Calculated properties

## interstitial O near the interface of amorphous Al2O3 on amorphous InGaZn4O7, 6.7 Å into the amorphous InGaZn4O7 from interface 1, bonded to 2 O at charge +2, bonded to 1 Ga + 1 In + 2 Zn at charge -2
HSE06 hybrid DFT results
remark: one site in one model
total spin magnetization in charge state -1: 1 μ_B
shortest bond length of the O atom, to Zn, charge state -1: 1.994 Å
IAO partial charge on O (charge state -1): -0.68 e
Hirshfeld spin population of the most spin-polarized atom, O, charge state -1: 0.76 μ_B

## gas-phase dissociative electron attachment e⁻ + Si(OMe)3(Me-amd) → Si(OMe)2(Me-amd)⁻ (rearranged) + OCH3, Me-amd: N,N'-dimethylacetamidinato
B2GP-PLYP-D3(BJ)//ωB97X-D3(BJ) results
remark: not checked against measurements
thermodynamic energy threshold E_thr at 0 K: 3.98 eV

## Si dangling bond (backed by three O) with added F near the interface of SiO2 on Si(001) under 1.5% biaxial tension, a-SiO2 side of interface 2, d = 3.6 Å
HSE06 hybrid DFT results
remark: one site in one model; the site was built around H, so may be tight; a lower structure may be missing; not checked against measurements
passivation reaction energy referenced to molecular F2 (EF at Si mid-gap, negative = exothermic): -6.16 eV
defect passivation energy with HF as the reactant and 1/2 H2 as the byproduct (Fermi energy at the center of the silicon bandgap, negative if exothermic): -3.25 eV

## a single Zn adatom on Ir(111), unreacted with the surface
GGA-PBEsol results
remark: the same calculation in r2SCAN+rVV10 missed its lab check
energy released on adsorbing a free atom from vacuum (positive if exothermic): 1.94 eV

## TiN(111), with a full layer of NH in the places of the next N, etch step *NH + HF(g) → F (on 1 Ti) + *NH-H (HF splitting its H-F bond), simulation cell with a 0.93 nm² cross-section parallel to the surface
transition-state theory on rev-vdW-DF2//r2SCAN+rVV10 results
remark: not checked against measurements; a lower path may exist; a surface atom is also pulled from its site
log10 of the rate per vacant site in s⁻¹ for barrier crossing from the gas phase, 1 Torr and 25 °C: -4.5
log10 of the rate per vacant site in s⁻¹ for barrier crossing from the gas phase, 1 Torr and 250 °C: -1.5
log10 of the rate per vacant site in s⁻¹ for barrier crossing from the gas phase, 1 Torr and 600 °C: 0.1
log10(k/s⁻¹) from the adsorbed state at 25 °C: -1.0
log10(k/s⁻¹) from the adsorbed state at 250 °C: 4.7
log10(k/s⁻¹) from the adsorbed state at 600 °C: 7.6

## the reaction Co(iPr-dad)2* → Co(CH3CH(CH3)NCHCNCH(CH3)CH3)(iPr-dad)* + H* on Si-terminated CoSi2(111) precovered with 4.0 I per nm², 1.49 nm² cell, iPr-dad: 1,4-diisopropyl-1,4-diazabutadiene
RPBE//rev-vdW-DF2 results
remark: the reactant is unbound in this method, so this means little
transition-state energy relative to the adsorbed reactant: 1.73 eV

## w-AlN, S-Zr pair (S_N–Zr_Al), charge -1, spin 1/2, about C1 symmetry, nucleus: Al with 4 N at 1.83 to 1.91 Å, 3.12 Å from the atom with the most spin
r2SCAN on HSE06 geometries results
remark: the ground state is unsure; the isotropic part lacks core polarization
a_iso(²⁷Al): 10.4 MHz
axial part b of the aluminum-27 hyperfine interaction (A∥ = A_iso + 2b): 1.05 MHz

## intermediate of the gas-phase ligand exchange Cu(dmap)2 + AlH(CH3)2 → CuH(dmap) + Al(dmap)(CH3)2, doublet, with both the old and the new bonds; dmap: 1-dimethylamino-2-propoxide
PBE0-D3(BJ)//ωB97X-D3(BJ) results
remark: not checked against measurements
enthalpy relative to the separated reactants at 298 K: -178.2 kJ/mol

## lone rhenium atom on a free-standing one-layer h-BN membrane with a 21.8° pentagon/heptagon tilt grain boundary of the N-N bonded type, as adsorbed, incident from above
r2SCAN+rVV10 results
Re Bader charge: 0.04 e
local magnetic moment on the Re atom from Hirshfeld partitioning: 4.91 μ_B
spin moment of the whole cell (N↑ − N↓): 5 μ_B
nearest-neighbor Re–N distance: 3.19 Å
nearest-neighbor Re–B distance: 3.49 Å

## gas-phase ligand exchange Rh(acac)(cod) + AlH(CH3)2 → RhH(cod) + Al(acac)(CH3)2, acac: acetylacetonate, cod: 1,5-cyclooctadiene
r2SCAN-D4 on a saddle from the learned potential OrbMol-v2 results
remark: not checked against measurements; DFT didn't confirm this saddle
transition-state energy without ZPE or thermal corrections vs. the free reactants (singlet route, step 2 of 2): -123.3 kJ/mol

## gas-phase conversion of W(NH2)3F3 to W(NH2)4F2 via protonolysis by NH3 with release of HF
ωB97M-V//ωB97X-D3(BJ) results
remark: this method missed its lab check on transition metals' reaction enthalpies
reaction enthalpy ΔHr (298 K): 84.6 kJ/mol
reaction free energy ΔG at 100 °C and 1 bar: 85.8 kJ/mol
reaction free energy ΔG at 200 °C and 1 bar: 86.1 kJ/mol
reaction free energy ΔG at 300 °C and 1 bar: 86.1 kJ/mol
reaction free energy ΔG at 400 °C and 1 bar: 86.0 kJ/mol

## 6-atom tungsten nucleus on the clean RuAl(110) surface, most stable configuration found, no reaction with the surface
RPBE results
remark: the same calculation in r2SCAN+rVV10 missed its lab check
binding energy per atom relative to isolated adatoms (positive = bound): 0.49 eV
E_detach (one atom to an isolated adatom): 0.30 eV
ΔE per atom relative to bulk metal: 1.46 eV
energy released per atom on forming the adsorbed cluster from free gas-phase atoms (positive if exothermic): 6.20 eV
dissociation energy into adsorbed 4-atom and 2-atom clusters: 1.18 eV
dissociation energy into adsorbed 3-atom and 3-atom clusters: 1.46 eV

## ZrHfO4 (Pc), Al-Sc pair (Al_Hf–Sc_Hf), polar orthorhombic phase, Hf and Zr in alternate (001) planes, charge -1, spin 1/2, about C1 symmetry, nucleus: O with 1 Al at 1.99 Å, 1 Hf at 2.05 Å and 1 Zr at 2.19 Å, 2.33 Å from the atom with the most spin
r2SCAN on HSE06 geometries results
remark: this charge is never the stable one
¹⁷O NQCC: -2.45 MHz
net spin within the atom's Voronoi cell: 0.212 electrons

## rutile TiO2 with 4 V for Ti and 1 Ti vacancy in 16 formula units, lowest arrangement found, stress-free, space group C2, the ideal rutile cell's axes a ≤ b, single domain at 0 K and fixed strain
r2SCAN+rVV10 with PBEsol's Born charges and ε∞ results
remark: this method missed its lab check; functionals disagree on how polar it is; seems to include a switch that may be irreversible; the cell is polar, so this may be a frozen ferroelectric's response; undoped rutile TiO2 comes out much too soft
dielectric constant along b between fields of ±1 MV/cm: 203
P_ind along b (E = 1 MV/cm, stiffer sense): 12.56 μC/cm²
volumetric capacitive energy density at 1 MV cm⁻¹ along b, for the field sign giving the smaller induced polarization: 5.70 J/cm³
induced polarisation along the b axis at 1 MV/cm (softer polarity): 23.14 μC/cm²
dielectric energy density at 1 MV/cm applied in the more easily polarised sense of the b axis: 5.69 J/cm³

## beta-Ga2O3 (C2/m), Se on O's site, threefold (two octahedral Ga neighbors) O site, charge +2, Se relaxed off the site
r2SCAN meta-GGA results
Se displacement from the ideal lattice site: 0.65 Å

## dangling bond of C3≡Si• type near the SiO2/4H-SiC(11-20) interface, 0.8 Å into the 4H-SiC from interface 2, total charge 0, reaction: Si• + H2 → Si-H + H
r2SCAN meta-GGA results
remark: one path at one site in one model; the same calculation in HSE06 missed its lab check
asymptotic reaction energy (separated reactants to separated products): 0.98 eV